Y3PdGa3Si2 (P-62m, #189) was studied in DFT-r2SCAN, where its electric field gradient V_zz at Ga equals -6.18 ×10²¹ V/m², its EFG asymmetry (Ga) equals 0.05, its absolute value of eQV_zz/h at the gallium nucleus equals 25.6 MHz, its highest Ga NQR frequency equals 12.8 MHz, its electric field gradient V_zz at Si equals -4.63 ×10²¹ V/m² and its EFG asymmetry (Si) equals 0.00.

Within DFT-r2SCAN, BaPd12Si6 (R-3m, #166) is found to have an ε_2^inter(0.5 eV) of 64, an ε_2^inter(0.75 eV) of 40, an ε_2^inter(1 eV) of 27, an ε_2^inter(1.25 eV) of 21, an ε_2^inter(1.5 eV) of 20 and an ε_2^inter(2 eV) of 15.